Mn6Fe7 (C2/m) | DFT (r2SCAN) | ΔHf: 0.1 eV/atom
AgAcOSe (P4/nmm) | hybrid DFT (HSE06) | ΔHf: -2.1 eV/atom
CuMg2Nb2O8 (C2/c) | DFT (r2SCAN) | ΔHf: -2.6 eV/atom
Nb2ZnBa3O9 (Cmmm) | DFT (r2SCAN) | ΔHf: -3.0 eV/atom
W3Nb13 (Amm2) | DFT (r2SCAN) | ΔHf: 0.0 eV/atom
Ag5SiO4 (Pnnm) | r2SCANh | ΔHf: -1.0 eV/atom
Bi3LaTe6 (R3m) | DFT (r2SCAN) | ΔHf: -0.6 eV/atom
Co12Ti2P7 (P-6) | DFT (r2SCAN) | ΔHf: -0.7 eV/atom
ScCuBa2O4 (P4/mmm) | hybrid DFT (HSE06) | ΔHf: -2.6 eV/atom
SnAg2Ca3 (Cmcm) | DFT (r2SCAN) | ΔHf: -0.4 eV/atom
SnDySbO6 (P312) | DFT (r2SCAN) | ΔHf: -2.4 eV/atom
YRhSi (Pnma) | DFT (r2SCAN) | ΔHf: -1.1 eV/atom
AgSrP (P63/mmc) | DFT (r2SCAN) | ΔHf: -0.9 eV/atom
ordered AgCd0.125Zn1.875BO4 (I-4) | r2SCANh | ΔHf: -1.6 eV/atom
PaSnSb (I4/mmm) | DFT (r2SCAN) | ΔHf: -0.5 eV/atom
La6Mg22Al (Fm-3m) | DFT (r2SCAN) | ΔHf: -0.1 eV/atom